{"formula": "B6Nb3Ti2", "sg": "No. 65", "xc": "r2SCAN", "ρ × λ (worst axis) [×10⁻¹⁶ Ω m²]": 30.2}
{"formula": "AuIn2IrLi2Mg2", "sg": "No. 115", "xc": "r2SCAN", "spectral position of the reflectivity minimum [nm]": 430, "reflectance R(λ_dip) [%]": 31}
{"formula": "Al4Ca2GaPd3", "sg": "No. 115", "xc": "r2SCAN", "Pd 4d electron count per atom (filled states)": 9.4, "occupied Pd 4d band centre relative to EF [eV]": -3.72, "Ga 4s electron count per atom (filled states)": 1.1, "occupied Ga 4s band centre relative to EF [eV]": -6.88, "Ga 4p electron count per atom (filled states)": 2.6, "occupied Ga 4p band centre relative to EF [eV]": -3.22}
{"formula": "Br8CuKY2", "sg": "No. 2", "xc": "r2SCAN+rVV10", "principal EFG component Vzz at the K site [×10²¹ V/m²]": 1.97, "EFG asymmetry (K)": 0.93, "magnitude of CQ(K) [MHz]": 2.88, "frequency of the uppermost K NQR line [MHz]": 1.63, "principal EFG component Vzz at the Y site [×10²¹ V/m²]": -4.51, "EFG asymmetry (Y)": 0.75}
{"formula": "Li8USe6", "sg": "R-3", "xc": "r2SCAN", "mean atomic volume [Å³ per atom]": 20.1}
{"formula": "CoCuFeGe2", "sg": "No. 51", "xc": "r2SCAN", "elastic stiffness constant C11 [GPa]": 295, "elastic stiffness constant C12 [GPa]": 66.8, "elastic stiffness constant C13 [GPa]": 68.0, "elastic stiffness constant C22 [GPa]": 233, "elastic stiffness constant C23 [GPa]": 74.8, "elastic stiffness constant C33 [GPa]": 240}
{"formula": "As2CoRuSr", "sg": "No. 119", "xc": "r2SCAN", "absorptive part of the interband relative permittivity at 0.5 eV": 20, "absorptive part of the interband relative permittivity at 0.75 eV": 14, "absorptive part of the interband relative permittivity at 1 eV": 23, "absorptive part of the interband relative permittivity at 1.25 eV": 24, "absorptive part of the interband relative permittivity at 1.5 eV": 21, "absorptive part of the interband relative permittivity at 2 eV": 16}
{"formula": "Br12Sn5Sr", "sg": "No. 12", "xc": "r2SCAN+rVV10", "mean atomic volume [Å³ per atom]": 34.2}
{"formula": "C11H12ClF3N2O2RuS", "sg": "No. 2", "xc": "HSE06", "calculated energy gap [eV]": 4.06}
{"formula": "Sc4Nb2Sn3C3", "sg": "C2/c", "xc": "r2SCAN", "Sc 3d partial density of states at the Fermi level per eV per Sc atom": 0.43, "Nb 4d partial density of states at the Fermi level per eV per Nb atom": 0.77, "Sn 5s partial density of states at the Fermi level per eV per Sn atom": 0.026, "Sn 5p partial density of states at the Fermi level per eV per Sn atom": 0.23, "C 2p partial density of states at the Fermi level per eV per C atom": 0.095}
{"formula": "C5H7N3", "sg": "No. 19", "xc": "r2SCAN+rVV10", "elastic stiffness constant C11 [GPa]": 22.2, "elastic stiffness constant C12 [GPa]": 12.7, "elastic stiffness constant C13 [GPa]": 11.4, "elastic stiffness constant C22 [GPa]": 18.4, "elastic stiffness constant C23 [GPa]": 9.6, "elastic stiffness constant C33 [GPa]": 70.6}
{"formula": "A15 PdV3", "xc": "r2SCAN", "average net Bader charge per V atom [e]": 0.62, "average net Bader charge per Pd atom [e]": -1.85}
{"formula": "Au2La3Pd", "sg": "No. 65", "xc": "r2SCAN", "average atomic basin volume of lanthanum from Bader analysis [Å^3]": 22.6, "average atomic basin volume of palladium from Bader analysis [Å^3]": 28.3, "average atomic basin volume of gold from Bader analysis [Å^3]": 30.4}
{"formula": "half-Heusler BiPtSc", "xc": "r2SCAN", "mean atomic volume [Å³ per atom]": 22.8}
{"formula": "Ca3Ga4O9", "sg": "No. 35", "xc": "r2SCAN", "average atomic basin volume of calcium from Bader analysis [Å^3]": 12.4, "average atomic basin volume of gallium from Bader analysis [Å^3]": 8.9, "average atomic basin volume of oxygen from Bader analysis [Å^3]": 15.6}
{"formula": "Co6MoNb", "sg": "No. 187", "xc": "r2SCAN", "plasma frequency [eV]": 3.27, "square root of the mean-square Fermi velocity [×10⁵ m/s]": 3.66, "product of resistivity and mean free path [×10⁻¹⁶ Ω m²]": 20.2, "lowest free-carrier plasma energy [eV]": 3.15, "largest principal plasma frequency [eV]": 3.49, "ρλ product along the best axis [×10⁻¹⁶ Ω m²]": 16.9}